DFT results

| crystal | system | functional | remark | Gibbs free energy change on adsorption (harmonic) at 200 °C and 10 Pa [eV] | Gibbs free energy change on adsorption (harmonic) at 300 °C and 10 Pa [eV] | Gibbs free energy change on adsorption (harmonic) at 400 °C and 10 Pa [eV] |
|---|---|---|---|---|---|---|
| Si$_2$H$_6$(ads) on TiSi(210) (Si-term., b < c < a) | - | r²SCAN+rVV10//rev-vdW-DF2 | the same calculation in rev-vdW-DF2 missed its lab check on binding energies; an adsorbate has partly split | -0.64 | -0.36 | -0.08 |
| adsorbed CH$_3$C(CH$_2$)CH$_3$ on Si-terminated tetragonal MoSi$_2$(112) | - | rev-vdW-DF2 | this method missed its lab check on binding energies | 0.18 | 0.46 | 0.74 |
| Mo(321) with adsorbed H$_2$ | - | rev-vdW-DF2 | this method missed its lab check on binding energies | 0.52 | 0.71 | 0.91 |
| HCN adsorbed on Si-terminated Mo5Si3(110) | - | rev-vdW-DF2 | this method missed its lab check on binding energies | -0.42 | -0.16 | 0.09 |
| adsorbed N$_2$ on Si-terminated NiSi$_2$(111) | - | r²SCAN+rVV10//rev-vdW-DF2 | the same calculation in rev-vdW-DF2 missed its lab check on binding energies | 0.77 | 0.94 | 1.11 |
| NO adsorption on Ni-terminated δ-Ni$_2$Si(100), axes ordered b < a < c | - | rev-vdW-DF2 | this method missed its lab check on binding energies | -1.01 | -0.78 | -0.55 |
| Ru(10-11) with adsorbed HCOOH | - | rev-vdW-DF2 | this method missed its lab check on binding energies | 0.26 | 0.54 | 0.81 |
| chd adsorbed on Cu(111) | chd: 1,3-cyclohexadiene | rev-vdW-DF2 | this method missed its lab check on binding energies | 0.52 | 0.76 | 1.00 |
| Rh(111) with adsorbed CH$_3$C(CH$_3$)NH | - | optB88-vdW//rev-vdW-DF2 | the same calculation in rev-vdW-DF2 missed its lab check on binding energies | -0.19 | 0.10 | 0.39 |
| CH$_2$CCHCCH* on Al/Co-terminated CoAl(110) | - | optB88-vdW//rev-vdW-DF2 | the same calculation in rev-vdW-DF2 missed its lab check on binding energies | -2.63 | -2.32 | -2.00 |
| Pt(111) with adsorbed CO$_2$ | - | optB88-vdW//rev-vdW-DF2 | the same calculation in rev-vdW-DF2 missed its lab check on binding energies | 0.72 | 0.91 | 1.09 |
| W(110) with adsorbed NH$_3$ | - | optB88-vdW//rev-vdW-DF2 | the same calculation in rev-vdW-DF2 missed its lab check on binding energies | -0.07 | 0.15 | 0.37 |
| CH$_3$NH$_2$* on Co/Si-terminated CoSi(100) | - | rev-vdW-DF2 | this method missed its lab check on binding energies | -0.16 | 0.09 | 0.33 |
| atomic F adsorbed on Si-terminated MnP-type RhSi(011) (axes b < a < c) | - | r²SCAN+rVV10//rev-vdW-DF2 | the same calculation in rev-vdW-DF2 missed its lab check on binding energies | -4.39 | -4.18 | -3.97 |
| SiBr2 adsorbed on Si-terminated ZrSi2(021) (axes c < a < b) | - | r²SCAN+rVV10//rev-vdW-DF2 | the same calculation in rev-vdW-DF2 missed its lab check on binding energies; some starts fell apart, so it may be short-lived | -1.44 | -1.18 | -0.92 |
| adsorbed Al(CH$_3$O)(CH$_3$)$_2$ on Al-terminated Al$_3$Ta(110) | - | RPBE//rev-vdW-DF2 | the same calculation in rev-vdW-DF2 missed its lab check on binding energies | 0.48 | 0.78 | 1.07 |